Formula; Symmetry; Functional; Calculated band gap E_g [eV]
SbInTe3; P21/m, No. 11; PBEsol; 0.00